{"compound": "As1 Mo2 S2", "space_group": "P2₁/m", "method": "r2SCAN", "bulk modulus [GPa]": 107}
{"compound": "Ba2 Cs2 O3", "space_group": "R-3m", "method": "r2SCAN+rVV10", "bulk modulus [GPa]": 29}
{"compound": "CaTiO3", "space_group": "R-3", "system": "no spin", "expt.": "CaTiO3 (perovskite, Pnma): bulk modulus = 177 GPa (adiabatic aggregate value)", "method": "r2SCAN", "bulk modulus [GPa]": 150}
{"compound": "Ga1 O3 Sn1", "space_group": "P-31m", "method": "PBEsol", "bulk modulus [GPa]": 100}
{"compound": "TiV2", "space_group": "I4/mmm", "method": "r2SCAN", "bulk modulus [GPa]": 114}
{"compound": "Ca3 P4 Pd4", "space_group": "Immm", "method": "r2SCAN", "bulk modulus [GPa]": 108}
{"compound": "Al2SiSe", "space_group": "I-42d", "method": "r2SCAN", "bulk modulus [GPa]": 66}
{"compound": "Zr2Ni7", "space_group": "C2/m", "method": "r2SCAN", "bulk modulus [GPa]": 197}
{"compound": "Mg8 Pd1", "space_group": "I4/mmm", "method": "r2SCAN", "bulk modulus [GPa]": 46}
{"compound": "hexagonal antiperovskite Ba₃SbN", "method": "r2SCAN", "bulk modulus [GPa]": 29}
{"compound": "Mg3 Ni1 O4", "space_group": "Pm-3m", "method": "r2SCAN+U+rVV10", "bulk modulus [GPa]": 178}
{"compound": "O1 Y1", "space_group": "R-3m", "method": "r2SCAN", "bulk modulus [GPa]": 113}
{"compound": "Ba2 O6 Sr1 W1", "space_group": "Fm-3m", "method": "r2SCAN", "bulk modulus [GPa]": 116}
{"compound": "Al8 Co2 Fe1", "space_group": "Immm", "method": "r2SCAN", "bulk modulus [GPa]": 130}
{"compound": "ilmenite-type ZnTiO₃", "method": "r2SCAN", "bulk modulus [GPa]": 194}
{"compound": "Fe6Zn5", "space_group": "C2/m", "method": "r2SCAN", "bulk modulus [GPa]": 123}
{"compound": "Cl8 Li6 Zn1", "space_group": "Fm-3m", "method": "r2SCAN", "bulk modulus [GPa]": 31}
{"compound": "Ti3AlB4", "space_group": "Pmmm", "method": "r2SCAN", "bulk modulus [GPa]": 201}
{"compound": "Ag1 Ga1 Hg2 Te4", "space_group": "I-42m", "method": "r2SCAN+rVV10", "bulk modulus [GPa]": 46}
{"compound": "As1 K1 O2", "space_group": "Cc", "method": "r2SCAN", "bulk modulus [GPa]": 27}
{"compound": "Fe13 Zn3", "space_group": "Amm2", "method": "r2SCAN", "bulk modulus [GPa]": 154}
{"compound": "Cr5 O12", "space_group": "Pbcn", "method": "r2SCAN+U", "bulk modulus [GPa]": 68}
{"compound": "N2 Sc3", "space_group": "R-3m", "method": "r2SCAN", "bulk modulus [GPa]": 123}
{"compound": "B2 Li2 Se5", "space_group": "C2/c", "method": "r2SCAN+rVV10", "bulk modulus [GPa]": 49}
{"compound": "Ni3Sn-type UPt₃", "system": "no spin", "expt.": "UPt3 (P63/mmc): bulk modulus = 209 GPa", "method": "r2SCAN", "bulk modulus [GPa]": 222}
{"compound": "Lu1 O4 W1", "space_group": "P2/c", "method": "r2SCAN+U", "bulk modulus [GPa]": 177}
{"compound": "La1 Mg1 O6 Sr1 Ta1", "space_group": "Pc", "method": "r2SCAN", "bulk modulus [GPa]": 149}
{"compound": "BaBiF5", "space_group": "C2/c", "method": "r2SCAN+rVV10", "bulk modulus [GPa]": 75}
{"compound": "Co2Ga3", "space_group": "P-3m1", "method": "r2SCAN", "bulk modulus [GPa]": 141}
{"compound": "antiperovskite Mn₃NiN", "space_group": "Pm-3m", "method": "r2SCAN", "bulk modulus [GPa]": 137}
{"compound": "Mo1 Ru2", "space_group": "Cmcm", "method": "r2SCAN", "bulk modulus [GPa]": 310}
{"compound": "Al22 Mg7 O40", "space_group": "Cm", "method": "r2SCAN", "bulk modulus [GPa]": 202}